DFT results

At the r2SCAN with HSE06 band edges level, Mo on La's site in La2MoO6 (I41/acd) shows a number of unpaired electrons in the +3 charge state of 0.00, a number of unpaired electrons in the +2 charge state of 1 and a number of unpaired electrons in the 0 charge state of 1.
According to r2SCAN with HSE06 band edges, a vanadium atom occupying an Al lattice site in orthorhombic carnegieite NaAlSiO$_4$ (site 4a at 0.22 0.55 -0.0) has a number of unpaired electrons in the +2 charge state of 0.00, a number of unpaired electrons in the +1 charge state of 1, a number of unpaired electrons in the 0 charge state of 2 and a number of unpaired electrons in the -1 charge state of 3.
According to r2SCAN+rVV10 with HSE06 band edges, a P atom occupying a S lattice site in SrAu$_2$S$_2$ (I4$_1$/amd) has a number of unpaired electrons in the +1 charge state of 0.00, a number of unpaired electrons in the 0 charge state of 1 and a number of unpaired electrons in the -1 charge state of 0.00.
At the r2SCAN with HSE06 band edges level, a N atom occupying an O lattice site in magnesite (magnesium carbonate) (R$\bar{3}$c) (remark: further charges may be stable) shows a number of unpaired electrons in the 0 charge state of 1 and a number of unpaired electrons in the -1 charge state of 0.00.
At the r2SCAN with HSE06 band edges level, interstitial F in lithium hexafluorotantalate (LiTaF$_6$) (R$\bar{3}$) shows a number of unpaired electrons in the +1 charge state of 0.00, a number of unpaired electrons in the 0 charge state of 1 and a number of unpaired electrons in the -1 charge state of 0.00.
At the r2SCAN with HSE06 band edges level, a C atom occupying an O lattice site in lanthanum rhodate (LaRhO$_3$) (Pnma) (site 4c at 0.48 0.25 0.6) (remark: further charges may be stable) shows a number of unpaired electrons in the +1 charge state of 1 and a number of unpaired electrons in the 0 charge state of 0.00.
At the r2SCAN with HSE06 band edges level, a Nb atom occupying a Ti lattice site in beta-aluminum titanate (Cmcm) (remark: further charges may be stable) shows a number of unpaired electrons in the +1 charge state of 0.00 and a number of unpaired electrons in the 0 charge state of 1.
According to r2SCAN with HSE06 band edges, a Co atom occupying a Hf lattice site in polar orthorhombic hafnium oxide (Pca2$_1$) has a number of unpaired electrons in the +2 charge state of 1, a number of unpaired electrons in the +1 charge state of 2, a number of unpaired electrons in the -1 charge state of 4, a number of unpaired electrons in the -2 charge state of 3 and a number of unpaired electrons in the -3 charge state of 2.
According to r2SCAN with HSE06 band edges, Ba vacancy in Ba2Y2O5 (C2/m) (remark: further charges may be stable) has a number of unpaired electrons in the +2 charge state of 0.00, a number of unpaired electrons in the 0 charge state of 0.00, a number of unpaired electrons in the -1 charge state of 1 and a number of unpaired electrons in the -2 charge state of 0.00.
According to r2SCAN with HSE06 band edges, a Si vacancy in 21R-silicon carbide (site 3a at 0 0 0.62) has a number of unpaired electrons in the +2 charge state of 0.00, a number of unpaired electrons in the +1 charge state of 1, a number of unpaired electrons in the -1 charge state of 3 and a number of unpaired electrons in the -2 charge state of 2.
According to r2SCAN with HSE06 band edges, interstitial Ba in BaAg$_2$O$_2$ (I4$_1$/amd) (remark: further charges may be stable) has a number of unpaired electrons in the +2 charge state of 0.00, a number of unpaired electrons in the +1 charge state of 1 and a number of unpaired electrons in the 0 charge state of 0.00.
At the r2SCAN with HSE06 band edges level, a Cl atom occupying a S lattice site in sulvanite-type copper niobium sulfide shows a number of unpaired electrons in the +1 charge state of 0.00, a number of unpaired electrons in the 0 charge state of 1 and a number of unpaired electrons in the -1 charge state of 0.00.